Simulation summary

Task: estimate the PBE result for N3 Ti1 V1 Zr1 (P3m1) (+1.6% uniaxial deformation along [1-100]).
Answer: density of states within about 0.2 eV of the Fermi level 0.534 states/eV per atom

Task: estimate the PBEsol result for Al1 As1 B1 Sb1 (Pmm2) (+1% uniaxial deformation along [010]).
Answer: lattice constant a 3.774 Å, lattice constant b 3.875 Å, lattice constant c 5.639 Å, density 4.721 g/cm³, mean distance to the nearest neighbour 2.287 Å and shortest distance from As to its first shell of neighbours 2.201 Å

Q: What does r2SCAN give for Ba2Zr2N3F3 (P-4m2)?
A: The calculated band gap is 2.10 eV.

Task: estimate the MACE-MPA-0 (machine-learned potential) result for Pb2 Se1 Te1 (Pmc2<sub>1</sub>) ((100) biaxial strain, ε = +1.5%).
Answer: energy relative to the unstrained cell 2.142 meV/atom and mean in-plane stress, positive in tension 0.658 GPa